SrLa₄Se₅ (110) [I4/mmm, no. 139] (9.1 Å thick) was studied in r²SCAN, where its surface energy σ equals 0.53 J/m².
In₂Te (001) [C2/m, no. 12] (12.4 Å thick) was studied in GGA-PBEsol (remark: doubtful: the cells may differ in a second way, such as a distortion that only some of them made, so their differences needn't come from the stated change), where its surface energy σ equals 0.07 J/m².
Within vdW-DF3-opt2, CaPt₂GeSi [P4/nmm, no. 129] is found to have a mean density of states in a window of roughly ±0.2 eV centred on E_F of 0.456 states/eV per atom.
Li substituting for V in V [Im-3m] (1 in 32) was studied in GGA-PBEsol, where its substitution energy E_sub equals 1.69 eV.
Within MACE-MPA-0 (machine-learned potential), the (110) surface of Ta2RuNiSn2 [I-42d] (8.6 Å film) is found to have a surface energy σ of 1.65 J/m².
W₄Rh₅Zn (110) [P4/mmm, no. 123] (7.8 Å thick) was studied in HSE (remark: doubtful: it includes the strain energy of another functional's geometry), where its surface energy σ equals 3.08 J/m².
Within r²SCAN, UFe2Si2 [I4/mmm] is found to have a net spin moment of 0.30 Bohr magnetons per atom.
Within HISS, ordered Hg₀.₂Zn₀.₈Se₀.₂Te₀.₈ (010) [Cm, no. 8] (8.6 Å thick) is found to have an ionization potential (IP) of 6.04 eV.
Within HSE06+D3, GaGeS₃ [P3̄1m, no. 162] is found to have a theoretical bandgap of 2.15 eV.
A neutral Ga vacancy in In3GaS3Se3 [R3] (40-atom cell, from the pure elements) was studied in GGA-PBEsol, where its defect formation energy equals 3.61 eV.
Within LDA, AgCd₂GaO₄ (100) [I4̄2m, no. 121] (5.1 Å thick) is found to have an E_vac − E_CBM of 5.75 eV.
Within r2SCAN+SOC, substitutional Ga on the Cu site (Ga_Cu) in infinite-layer CaCuO₂ (1 out of 8) is found to have a mean density of states in a window of roughly ±0.4 eV centred on E_F of 0.150 states/eV per atom.
Within GGA-PBEsol, SrScAgSe₃ [Cmcm, no. 63] is found to have an average volume per atom of 23.2 Å³ per atom.
Hf₅SnSb₂ [C2/c, no. 15] was studied in HSE, where its mean density of states in a window of roughly ±0.4 eV centred on E_F equals 0.549 states/eV per atom.
Within HSE, Sc₂Ni₆Si (0001) [P3̄m1, no. 164] (15.9 Å thick) is found to have a WF of 4.42 eV.
Within SCAN+rVV10, Ta4SeS7 [R3m] is found to have a mean density of states in a window of roughly ±0.4 eV centred on E_F of 0.426 states/eV per atom and an E_mix (ref. TaSe₂ and TaS₂, both R3̄m) of 0.521 meV atom⁻¹.